formula; symmetry; case; method; remark; surface energy [J/m²]
LaBiAl2O6; Cmc21; (010) surface; r2SCAN; -; 1.4
Mn6TiO8(210); Fm-3m; -; r2SCAN; -; 1.1
Ruddlesden-Popper Sr2TiO4; I4/mmm; (001) surface; r2SCAN; -; 0.8
KNbO2(0001); P-6m2; -; r2SCAN; may be polar; 2.0